monoclinic TlAgPuCl$_5$ (C2/c, no. 15) by HSE => computed lowest direct bandgap 3.49 eV
hexagonal BaMn$_2$Ga$_9$ (P6/mmm, no. 191) by r²SCAN => ω$_p$ 3.24 eV, rms electron group velocity at E$_F$ 4.22 ×10⁵ m/s, figure of merit ρ$_{0λ}$ 20.9 ×10⁻¹⁶ Ω m², minimum unscreened plasma frequency 2.75 eV, plasma frequency along the direction where it is highest 4.05 eV, ρ × λ (best axis) 13.9 ×10⁻¹⁶ Ω m²